Calculated properties

Calculations on an O atom (bonded to 3 Ga at 1.82 to 2.03 Å) in amorphous In-Ga-Zn oxide (In:Ga:Zn = 1:4:1) (defect-free, quenched sample 4) with HSE06 on r2SCAN geometries (remark: such values missed their lab check; a learned potential made the glass) yield an oxygen-17 quadrupolar coupling C_Q of -4.32 MHz.
Calculations on Sn-site Al in free-standing SnO single layer with rev-vdW-DF2 (remark: a lower bound, as the guest's own compounds aren't counted; not checked against measurements) yield a formation energy at q = 0 under tin-rich conditions with face-centered cubic aluminum as the Al source of -1.33 eV and a formation energy at q = 0 under oxygen-rich conditions with face-centered cubic aluminum as the Al source of -3.95 eV.
With r²SCAN, we obtain for a Zn atom (bonded to 5 O; 3.92 Å from the defect) at an O vacancy holding two H (charge 0; as two H on metals; the missing O was bonded to 3 Ga; nearest metals Ga at 1.9 Å, Ga at 2.1 Å, Ga at 2.6 Å, Ga at 3.0 Å and Ga at 3.4 Å) in amorphous GaZnO_x (Ga/Zn = 5/1) (remark: not checked against measurements; a learned potential made the glass; with the core hole its sign may differ) a Zn 1s binding energy shift in the initial-state approximation, relative to the Zn mean in the pristine film of -0.35 eV and an initial-state Zn 1s core-level shift (CLS) from the same atom's binding energy in the pristine structure of -0.12 eV.
Calculations on the nearest metal to an H on metal at interstitial H (charge -1) in In2O3 (amorphous) with HSE06 on r2SCAN geometries (remark: such values missed their lab check, which had only other elements; a learned potential made the glass; some sites aren't minima in HSE06; some sites include a lasting rearrangement of the glass; most sites probably have a lower form) yield a mean absolute nuclear quadrupole coupling constant C_Q of indium-115 across 28 sites where that atom is indium of 231 MHz, a ¹¹⁵In nuclear quadrupole coupling constant C_Q (absolute value, minimum over 28 indium sites) of 80 MHz, a max abs(C_Q) for ¹¹⁵In over 28 sites where that atom is In of 505 MHz, a standard deviation (1σ) of the magnitude of the ¹¹⁵In quadrupolar coupling constant C_Q over 28 In sites of 90 MHz, a mean ¹¹⁵In abs(C_Q), 8 sites bonded to 4 O and 1 H of 216 MHz and a mean ¹¹⁵In abs(C_Q), 16 sites bonded to 5 O and 1 H of 244 MHz.
Calculations on an interstitial W atom (W_i) in AlGaSb2 (P-4m2, no. 115) (an ordered alloy, with the pure elements as reservoirs) with rev-vdW-DF2 with HSE06 band edges (remark: a lower state may be missing; not checked against measurements) yield a formation energy with the Fermi level at midgap of 4.24 eV and a defect charge state q (EF at midgap) of 0.00 e.
Calculations on an extra Pb atom in organosilicate glass (SiCOH) with CH2 as a quarter of its bridges (charge +1, Fermi level at mid-gap, mean over cells' lowest sites) with PBEsol on r2SCAN geometries (remark: not checked against measurements; the glass is a bond-switching model) yield a solution energy with bulk lead as the reference state of 2.55 eV and a solution energy relative to an isolated Pb atom of -0.79 eV.
Calculations on a pair made of a C antisite on the Si site and Al replacing Si (CSi–AlSi) in 4H-SiC (P6_3mc, no. 186) (4H polytype, charge 0, spin 1/2, on the quasi-cubic site of Si and the quasi-cubic site of Si, about C1 symmetry, nucleus: C with 1 C at 1.68 Å and 3 Si at 1.93 to 1.94 Å, 2.6 Å from the atom with the most spin) with PBEsol on HSE06 geometries yield a ¹³C isotropic hyperfine parameter a_iso of 16.6 MHz, a dipolar ¹³C hyperfine coupling constant T (A∥ = a_iso + 2T) of 4.65 MHz and an atomic spin population (Voronoi partitioning) of 0.042 electrons.
Calculations on a pair made of an O interstitial and Sn replacing Ga (O_i–Sn_Ga) in beta-Ga2O3 (C2/m, no. 12) (charge 0, spin 1/2, on the Ga site with 6 O at a mean 2.00 Å, about C1 symmetry, nucleus: O with 2 Ga at 1.86 to 1.91 Å, 1 Sn at 2.05 Å and 1 O at 2.11 Å, 2.11 Å from the atom with the most spin) with HSE06 (remark: this charge is never the stable one) yield a PAW-sphere p spin population of the atom of 0.190 electrons.
With RPBE//rev-vdW-DF2, we obtain for the reaction IrH(PF3)4* → IrH(PF3)3* + PF3* on Ir(111) precovered with 5.6 CO per nm² (1.61 nm² cell) (remark: this method puts whole depositions too far uphill; an adsorbed state may be short-lived) a reaction energy with each species adsorbed separately of -0.55 eV.
With PW6B95-D3(BJ)//ωB97X-D3(BJ), we obtain for the gas-phase ligand exchange PtH2(MeCp)(CH3) + SiH4 → PtH3(MeCp) + SiH3CH3 (remark: not checked against measurements; a far lower saddle may exist) an activation enthalpy at 298 K relative to the separated reactants on the singlet surface of 191.4 kJ/mol.
With HISS, we obtain for Fe replacing Sn (FeSn) in cassiterite (SnO2) (net spin 3 μB at charge +1 and 4 μB at charge 0) (remark: a lower electronic state was found; such barriers missed their lab check, and real ones can be far lower) a Marcus barrier for electron capture in charge state +1 of 1.65 eV, a hole capture barrier Eb (classical, CCD, initial charge state q = 0) of 0.00 eV and a nonradiative hole capture barrier in the Marcus approximation, charge state 0 before capture of 0.00 eV.
With HSE06 on r2SCAN geometries, we obtain for cubic BN (F-43m) with Se on 1.56% of the N sites (1.3×10²¹ cm⁻³) (periodic array of neutral dopants, at the undoped r2SCAN lattice, no spin-orbit coupling) (remark: not checked against measurements) a carrier group velocity at the Fermi surface divided by that of the pristine host band, corrected for the array's zone folding of 1, a spectral weight retained by the unfolded band at EF of 92 %, a contribution of selenium orbitals to the band on the Fermi surface (FS) of 4.0 % and a projected weight of the undoped band on the atom to be replaced, at the Fermi surface of 0.6 %.
Calculations on an O atom (bonded to C and Ti) of intact adsorbed Ti(OiPr)4 on Mo(110) (clean surface) (coverage 0.65 per nm²) with RPBE ΔSCF on r2SCAN+rVV10 geometries (remark: not checked against measurements; the hole is probably overscreened in this small cell; a charge-transfer final state, so the main line may lie higher) yield a core-level O 1s binding-energy shift (relative to O bonded to C and Ti in gaseous Ti(OiPr)4, after adding the adsorbate-free surface's work function) of -0.24 eV.
Calculations on a pair made of a missing La atom and F replacing O (VLa–FO) in hexagonal La2O3 (charge -3, spin 1/2, on the O site with 4 La at a mean 2.39 Å, about Cs symmetry, nucleus: La with 7 O at 2.37 to 2.80 Å, 3.86 Å from the atom with the most spin) with DD-PBE0 on HSE06 geometries yield an atomic spin population (Voronoi partitioning) of 0.076 electrons.
With r2SCAN on r2SCAN+rVV10 geometries, we obtain for a surface Hf atom (bonded to 4 F and 4 O; 2.3 Å below the adsorbate-free surface's top heavy atom) beside intact adsorbed AlMe2Cl on fluorinated m-HfO2(-111) slab with 18.3 F atoms per nm² of surface (coverage 0.76 per nm²) (remark: the surface is metastable, as it has a lower form; a bond of the surface opens; less sure, as electrons probably drifted into a level that the hole pulls down) a Q_Bader of Hf (final state, incl. core-hole charge) of 2.84 e.
With optB88-vdW//rev-vdW-DF2, we obtain for the reaction SiHBr3* → SiBr3* + H* on Si/Ti-terminated C54-TiSi2(131) (axes a < b < c) (remark: the same calculation in rev-vdW-DF2 missed its lab check; it probably has a faster way to split) a forward activation barrier from the adsorbed reactant of 0.06 eV and an apparent activation energy relative to the gas-phase reactant of -1.23 eV.
With r²SCAN, we obtain for Cr at the (20-21)[1-210] symmetric tilt grain boundary in hcp Ru (one solute atom per 0.72 nm²) (remark: not checked against measurements; the host has moments that may be an artifact) an energy change on moving the solute from a substitutional site in bulk Ru to its most stable site on either fracture surface of -0.42 eV.
With r2SCAN ΔSCF on HSE06 geometries, we obtain for a Si atom (bonded to 3 O at 1.60 to 1.62 Å and 1 N at 1.69 Å; 4.2 Å from the defect's centre; 0.4 Å into the amorphous SiO2 from the interface) at interstitial O (charge 0; 0.5 Å into the amorphous Si3N4 from the interface) in a stack of layer of SiO2 on top of Si3N4 (remark: atoms' shifts narrowly missed their lab check; one small model of the interface; the frozen core made Si's shifts 12% too large in test molecules; includes this model's interface dipole) a Si 2p chemical shift from the average binding energy in the bulk-like region of the amorphous Si3N4 in the absence of the defect of 0.68 eV.
With r²SCAN, we obtain for an In atom (bonded to 6 O; 3.50 Å from the defect) at an O vacancy holding two H (charge +2; as one H on metal and a hydroxyl; the missing O was bonded to 2 In and 2 Ga; nearest metals Ga at 1.8 Å, In at 2.4 Å, Ga at 2.4 Å, In at 2.4 Å and Ga at 3.4 Å) in amorphous In-Ga oxide (In:Ga = 3:1) (remark: such values missed their lab check, which had only other elements; a learned potential made the glass) a ¹¹⁵In quadrupolar coupling constant C_Q of 101 MHz and a η (EFG) of 0.60.
Calculations on H-covered ZrN(100) at a coverage of 7.2 H atoms/nm², starting from the clean surface (0.84 nm² cell) with r2SCAN+rVV10 (remark: a rebuilt layer, which a real surface needn't reach) yield a ⟨q_Bader⟩, added H, CN_Zr = 2 of -0.55 e and a mean H-Zr bond length for added hydrogen bonded to 2 Zr of 2.095 Å.
Calculations on Ti grain-boundary diffusion in the Σ = 11 (113)[1-10] symmetric tilt GB of FCC Cu with RPBE (remark: the same calculation in r2SCAN missed its lab check) yield an E(substitutional Ti) − E(most stable Ti state there) of 0.00 eV and an energy of the Ti–vacancy complex on Cu sites above the most stable Ti configuration there of 0.65 eV.
With LAK on r2SCAN geometries, we obtain for an O atom (bonded to 1 In and 3 Zn; 2.89 Å from the defect) at an O vacancy holding one H (charge +1; as H on metal; the missing O was bonded to 4 Zn; nearest metals Zn at 1.9 Å, Zn at 1.9 Å, Zn at 2.0 Å, Zn at 2.5 Å and Zn at 3.5 Å) in amorphous In-Zn oxide (In:Zn = 1:2) (remark: such values missed their lab check; a learned potential made the glass) an oxygen-17 quadrupolar coupling C_Q of 1.87 MHz.
Calculations on a pair made of a missing O atom and Ge replacing Si (VO–GeSi) in low quartz (SiO2) (net spin 1 μB at charge -1 and 0 μB at charge -2) with DD-r2SCAN (remark: the same atoms are lower as another defect) yield a (-/2-) double acceptor level above the valence band of 9.32 eV and a (-/2-) double acceptor level below the conduction band of 1.26 eV.
Calculations on one NO molecule in amorphous phase of As2Se3 (at one cell's bottleneck, centred 2.4 Å from the nearest atom of the undisturbed glass, closest contact N to Se 2.61 Å, at the transition state) with r2SCAN+rVV10 (remark: a learned potential made the glass; the search can miss sites where the gas takes an electron or reacts) yield a highest harmonic frequency of the guest (host atoms fixed) of 1760 cm⁻¹, a guest harm. vib. freq. (2nd highest, glass fixed) of 270 cm⁻¹, a harmonic vibrational frequency of the guest's 3rd highest mode with the glass atoms frozen of 230 cm⁻¹, a 4th highest guest harmonic frequency in the frozen-host approximation of 180 cm⁻¹ and a 5th highest guest harmonic frequency in the frozen-host approximation of 140 cm⁻¹.
With r2SCAN on r2SCAN+rVV10 geometries, we obtain for a free-standing (111) film of 6 cation layers cut from polar orthorhombic (Pca21) ZrO2 (polar axis c, with 1 × (OH⁻ added on the positive face and H⁺ added on the negative face), doped with 1 Al for Zr and 1 interstitial H per 46 Å² cell, dopants in the outermost cation layer at the polarization's positive face) (remark: not checked against measurements; sensitive to the arrangement of H) a ΔE_vac(doped) − ΔE_vac(undoped) with ΔE_vac taken as positive minus negative polar face of 0.27 eV.
With optB88-vdW//rev-vdW-DF2, we obtain for the reaction Cu(hfac)(vtms)* → Cu(CF3C(O)CC(CF3)O)(vtms)* + H* on Al-terminated θ-CuAl2(001) precovered with 1.6 CH3CH(CH2)CH3 per nm² (1.83 nm² cell, hfac: hexafluoroacetylacetonate, vtms: vinyltrimethylsilane, SiC5H12) (remark: the same calculation in rev-vdW-DF2 missed its lab check on clean surfaces' barriers; the layer has a lower arrangement that the search missed; the clean surface was searched harder than the layer; the clean surface's value is doubtful; it binds differently on the clean surface) an ETS(covered) − ETS(clean), both relative to the gas phase of 0.37 eV.
With rev-vdW-DF2//r2SCAN+rVV10, we obtain for the reaction Si3H8(g) → SiH(SiH3)2* + H* (dissociative adsorption; SiH(SiH3)2 goes to the Sn atom and H to the Ge atom) at the two atoms of one dimer (bare Ge and bare Sn) on clean Ge(001)-(2×1) (2.56 nm² cell) (remark: not checked against measurements) an E_ads of the unreacted molecule (negative = bound) of -0.62 eV and a ΔE_rxn from the separated reactants to the product, at the most favourable site found of -1.36 eV.
Calculations on the formation of SiH3* and Cl* from SiH3Cl* on the Ni/Si-terminated NiSi(111) slab with PF3 preadsorbed at a surface density of 2.6 nm⁻² (1.16 nm² cell) with harmonic transition-state theory on rev-vdW-DF2 (remark: this method missed its lab check on clean surfaces' barriers) yield a common logarithm of the rate constant of the back reaction in s⁻¹ per site, at 300 °C and unit coverages of -4.8.
Calculations on P replacing Si (PSi) in zircon-type ZrSiO4 (net spin 0 μB at charge +1 and 1 μB at charge 0) with DD-r2SCAN + one-dimensional multiphonon theory with HSE06 coupling (remark: one charge is never the lowest (negative U); from an extrapolated curve; near or past the s-wave limit, so it only shows fast capture; such values missed their lab check badly, and real capture can be far faster) yield a direct nonradiative multiphonon electron capture cross section at T = 300 K, initial charge state +1 of 2.8e-13 cm².
With r2SCAN on HSE06 geometries, we obtain for a pair made of Mn replacing Ga and F replacing N (MnGa–FN) in wurtzite GaN (P6_3mc, no. 186) (charge -1, spin 5/2, about C1 symmetry, nucleus: Ga with 4 N at 1.91 to 1.96 Å, 3.19 Å from the atom with the most spin) a ⁶⁹Ga nuclear quadrupole coupling eQV_zz/h of -9.05 MHz and an atomic spin population (Voronoi partitioning) of 0.009 electrons.
Calculations on a pair made of a Si antisite on the N site and Mg replacing Si (SiN–MgSi) in β-Si3N4 (on the N site with 3 Si neighbours at a mean 1.73 Å, net spin 0 μB at charge +1 and 1 μB at charge 0) with HSE06 (remark: such values missed their lab check) yield a spectral width of the emission at T = 0 K (e⁻ capture, initial q = +1) of 0.54 eV and a spectral width of the emission at T = 0 K (h⁺ capture, initial q = 0) of 0.53 eV.
With RPBE on rescaled rev-vdW-DF2 geometries, we obtain for Nb(110) with one Nb atom 4.6 Å below the surface replaced by Rh (remark: the same calculation in rev-vdW-DF2 missed its lab check on pure metals) a reaction energy ΔE for host + Rh(s) → Rh-substituted host + Nb(s) of -1.32 eV.